Calculations on (CH₃NH₃)₂KRuBr₆ (P3̄m1) with HSE06 yield a theoretical band gap of 1.96 eV. With r²SCAN, we obtain for La₂BaO₄ (Pnma) a bulk modulus K of 88 GPa. With r²SCAN, we obtain for Ta₂Mn₃S₈ (Pbam) a modulus of rigidity (G) of 23.2 GPa, an E of 54.9 GPa, a Poisson's ratio of 0.18, a ρ_calc of 4.92 g cm⁻³, a K of 23.8 GPa and a universal anisotropy factor A_U of 2.0. With r²SCAN, we obtain for Co₂LaBP (I4mm) a real part ε_1 of the complex permittivity for 633 nm light of 2.4 and an ε_2 at 633 nm of 20. With r2SCAN+rVV10 shifted to the HSE06 gap, we obtain for C₈H₈BrClO (P2₁/c) a static refractive index n(0) of 1.75, an ε_∞ of 3.07, a refractive index n (λ = 589 nm) of 1.79, a static electronic birefringence of 0.251, a refractive-index anisotropy at 589 nm of 0.277 and a V_d of 28. Calculations on Sn₂Rh₄Ni₂B (I4/mmm) with r²SCAN yield a mean Bader basin volume V_Bader of Ni of 11.4 Å^3, a mean Bader basin volume V_Bader of Rh of 15.8 Å^3, a mean Bader basin volume V_Bader of Sn of 15.2 Å^3 and a mean Bader basin volume V_Bader of B of 6.0 Å^3. With r²SCAN, we obtain for the 193Ir Mössbauer spectrum of WNiIr2 (I4/mmm) an iridium isomer shift referenced to metallic iridium of 0.81 mm/s. With r²SCAN, we obtain for CoFe₃W₂ (P6₃/mmc) (remark: metallic, and in good metals electrons carry most of the heat) a B/G of 2.09, a compressional wave velocity of 5.44 km s⁻¹, a transverse sound velocity of 2.94 km s⁻¹, an average elastic wave velocity v_m of 3.28 km s⁻¹, a θ_Debye of 419 K and a minimum lattice thermal conductivity of 1.2 W/m-K. With r²SCAN, we obtain for FePt2 (Cmcm) an electron occupation of the 3d subshell per iron atom of 6.5, a barycentre of the filled part of the Fe 3d band referenced to the Fermi energy of -3.64 eV, an electron occupation of the 5d subshell per platinum atom of 9.0 and a barycentre of the filled part of the Pt 5d band referenced to the Fermi energy of -3.67 eV. With r²SCAN, we obtain for Zr4NbNi5Sn5 (R3m) an unscreened Drude plasma frequency ħω_p of 1.67 eV, an unscreened plasma energy (minimum over polarisation directions) of 0.98 eV, a lowest volume plasmon energy E_p of 15.54 eV, a percentage of solar radiation absorbed by an opaque slab of 54 %, a visible light transmission (VLT) through a 10 nm film of 18 % and a spectral width of the hyperbolic regime of 0.00 eV. With r2SCAN+rVV10, we obtain for Zr₂MnTl₂S₆ (C2/m) a shortest Zr–S distance of 2.57 Å, a shortest Mn–S distance of 2.59 Å and a shortest Tl–S distance of 3.15 Å. With r²SCAN, we obtain for BaAgSe₂O₆ (C2/c) a mean Bader basin volume V_Bader of Ag of 19.0 Å^3, a mean Bader basin volume V_Bader of Ba of 25.4 Å^3, a mean Bader basin volume V_Bader of Se of 16.2 Å^3 and a mean Bader basin volume V_Bader of O of 16.5 Å^3. With r²SCAN, we obtain for ordered CsHg₁.₅Cd₀.₅F₆ (R3̄m) a DOS at E_F of 0.23 per eV per atom. With r²SCAN, we obtain for Co₈Y₃ (Im3̄m) a zz component of the Y electric-field-gradient tensor in its principal axis system of 6.63 ×10²¹ V/m² and an Y quadrupolar asymmetry parameter η_Q of 0.00. Calculations on RaThN2 (P63/mmc) with HSE06 yield a theoretical band gap of 1.23 eV. Calculations on RbPb2PuO6 (R3) with r2SCAN+U yield an electron occupation of the 4p subshell per rubidium atom of 5.9, a centre of gravity of the occupied Rb 4p states with respect to the top of the valence band of -9.60 eV, an electron occupation of the 6s subshell per lead atom of 1.8, a centre of gravity of the occupied Pb 6s states with respect to the top of the valence band of -5.57 eV, an electron occupation of the 6p subshell per lead atom of 0.9 and a centre of gravity of the occupied Pb 6p states with respect to the top of the valence band of -3.05 eV. With r²SCAN, we obtain for CoZr₃C (Cmcm) a theoretical band gap of 0.00 eV. With HSE06, we obtain for ordered Hf₀.₅Zr₀.₅GeO₄ (I4̄m2) a theoretical E_g^dir of 6.29 eV, a theoretical SOC-corrected band gap of 6.29 eV and a theoretical lowest direct bandgap including spin-orbit interaction of 6.29 eV. With r2SCAN+rVV10 shifted to the HSE06 gap, we obtain for Sr₂NaSbBr₈ (P2/m) a static refractive index n(0) of 1.96, an ε_∞ of 3.84, a refractive index n (λ = 589 nm) of 2.05, a static electronic birefringence of 0.033, a refractive-index anisotropy at 589 nm of 0.029 and a V_d of 13. Calculations on Cu₃MnP₄O₁₆ (Pm) with r2SCAN+U yield an E_hull of 112 meV per atom and a ρ_calc of 4.04 g cm⁻³. With r2SCAN+rVV10 shifted to the HSE06 gap, we obtain for K₄OI₂ (I4/mmm) a theoretical absorption onset energy minus bandgap of 0.39 eV, a direct absorption edge (α = 10 μm⁻¹) of 5.35 eV, an α at 589 nm (direct transitions only) of 0.00 per μm and a limiting efficiency of a 0.5-micrometre-thick solar cell based on the direct absorption spectrum of 6.8 %. With r2SCAN+U+rVV10, we obtain for TiOSCl₆ (P1̄) a density of states effective mass for electrons of 7.6 mₑ, an effective DOS N_c (T = 300 K) of 5.2e+20 cm^-3, an energy distance from the lowest conduction band to the next of 0.01 eV, a hole mass of 3.4 mₑ, an effective hole mass for density of states calculations of 3.6 mₑ and a VB effective density of states at 300 K of 1.7e+20 cm^-3. With r²SCAN, we obtain for Ru₂Ca₂B₂C (C2/m) an interband imaginary permittivity ε″ at 0.5 eV of 31, an interband imaginary permittivity ε″ at 0.75 eV of 22, an interband imaginary permittivity ε″ at 1 eV of 16, an interband imaginary permittivity ε″ at 1.25 eV of 13, an interband imaginary permittivity ε″ at 1.5 eV of 13 and an interband imaginary permittivity ε″ at 2 eV of 9.3. With r2SCAN+U shifted to the HSE06 gap, we obtain for Tl3MoF7 (Cm) a direct absorption edge (α = 1 μm⁻¹) of 3.46 eV, a theoretical absorption onset energy minus bandgap of 0.52 eV, a direct absorption edge (α = 10 μm⁻¹) of 4.83 eV, an α at 589 nm (direct transitions only) of 0.00 per μm and a limiting efficiency of a 0.5-micrometre-thick solar cell based on the direct absorption spectrum of 1.5 %.